Formula & Symmetry & System & Functional & Remark & Result \\
\hline
α-As2Te3 & C2/m & Li on As's site, on the 4i site with 3 Te neighbours at a mean 2.67 Å, with the pure elements as reservoirs & r2SCAN+rVV10 with HSE06 band edges & not checked against measurements & formation energy with Fermi level in mid gap -1.21 eV; most stable charge with Fermi level in mid gap -2 e \\
In$_3$AlAs$_4$ & P$\bar{4}$3m, No. 215 & Ir$_{In}$, an ordered alloy, with the pure elements as reservoirs & DFT-HSE06 & a hybrid suits this metal reservoir poorly; not checked against measurements & formation energy with Fermi level in mid gap 2.08 eV; most stable charge with Fermi level in mid gap 0.00 e; formation energy with Fermi level at valence band top (charge +2) 1.45 eV; formation energy with Fermi level at valence band top (charge +1) 1.60 eV; formation energy with Fermi level at valence band top (charge 0) 2.08 eV; formation energy with Fermi level at valence band top (charge -1) 3.04 eV \\
alpha-quartz germanium(IV) oxide & - & Ag$_{i}$, with the pure elements as reservoirs & rev-vdW-DF2 with HSE06 band edges & a lower state may be missing; not checked against measurements & formation energy with Fermi level in mid gap 0.85 eV; most stable charge with Fermi level in mid gap 1 e \\
luzonite Ga$_3$AlAs$_4$ & P$\bar{4}$3m, No. 215 & Ti$_{Al}$, an ordered alloy, with the pure elements as reservoirs & DFT-HSE06 & a hybrid suits this metal reservoir poorly; not checked against measurements & formation energy with Fermi level in mid gap 0.65 eV; most stable charge with Fermi level in mid gap 0.00 e; formation energy with Fermi level at valence band top (charge +1) 0.24 eV; formation energy with Fermi level at valence band top (charge 0) 0.65 eV; formation energy with Fermi level at valence band top (charge -1) 1.94 eV \\